Simulation summary

r²SCAN+rVV10 predicts that cubic Nb3Bi2Te5 (I-43m, #217) has a relative mass loss Δm/m0 for the first Te removal step of 9.6 %.

r²SCAN+rVV10 predicts that monoclinic dibismuth tritelluride (Bi2Te3) (C2/m, #12) has a relative mass loss Δm/m0 for the first Te removal step of 23.9 %.